Calculated properties

DFT-LDA run on PuAl2 (Cmmm) (remark: doubtful: the average over energy may be far from the value at the Fermi level itself, and can even change the other way) finished: mean density of states in a window of roughly ±0.4 eV centred on EF = 1.845 states/eV per atom
DFT (PBEsol) run on CaAuMg3 (I4mm, #107) finished: mean density of states in a window of roughly ±0.2 eV centred on EF = 0.573 states/eV per atom
EAM (force field) run on Fe4PtNi3 (C2/m, #12) finished: lowest zone-center optical phonon frequency (negative if imaginary) = 89.47 1/cm
PBEsol+DMFT run on paramontroseite vanadium dioxide finished: max. long-lived d moment (PM state) = 0.701 μ_B, largest instantaneous d-shell magnetic moment = 1.586 μ_B, quasiparticle mass renormalisation = 2.128
vdW-DF3-opt1 run on LiIn3P2Te2 (P-4m2, #115) (remark: doubtful: it includes the strain energy of another functional's geometry) finished: formation energy from the elements = -0.4 eV per atom
DFT (PBEsol) run on ordered HgS0.25Se0.75 (P3m1, #156) finished: lowest zone-center optical phonon frequency (negative if imaginary) = 19.06 1/cm
MACE-MPA-0 (machine-learned potential) run on W2CrMn (Fm-3m, #225) (remark: without LO-TO splitting) finished: highest-frequency Γ mode without LO–TO splitting = 275 1/cm
r2SCAN meta-GGA run on MgCdCoAs2O8 (P1), -0.8% biaxial strain in the (001) plane finished: average electron effective mass = 0.39 m_0
EAM (force field) run on PtCo4Pd (P3m1, #156) finished: V/N = 13 Å³/atom
DFT-LDA run on MgAuSb (F-43m) (remark: without LO-TO splitting) finished: highest-frequency Γ mode without LO–TO splitting = 203 1/cm
MACE-MPA-0 (machine-learned potential) run on Zr4FeCu3 (Pmmm, #47) finished: Voigt–Reuss–Hill shear modulus = 39.23 GPa, Hill-averaged Young's modulus = 105.7 GPa, Poisson's ratio νH in the Hill approximation = 0.348, polycrystalline longitudinal elastic wave velocity vl = 4.762 km/s, shear sound speed (polycrystalline) = 2.301 km/s, Debye temperature from elastic constants = 298.7 K
r2SCAN meta-GGA run on Rb4HClBr2 (P2/m) finished: Debye temperature from elastic constants = 155.2 K
r2SCAN meta-GGA run on PbSrPBr (R3m, #160), under uniaxial strain of +1.5% in the [1-100] direction, other dimensions fixed finished: theoretical min. direct gap = 1.700 eV
r2SCAN meta-GGA run on Au4In (Imma), on the lattice of Pt4In finished: average distance from each atom to its closest neighbor = 2.710 Å, mean radius of the first coordination shell around the gold site = 2.853 Å
rev-vdW-DF2 run on CSe (Pnma) finished: hole effective mass mh* harmonically averaged over directions = 1.875 m_0
HSEsol run on Mg3HgSe4 (Pmm2) finished: theoretical band gap = 2.1 eV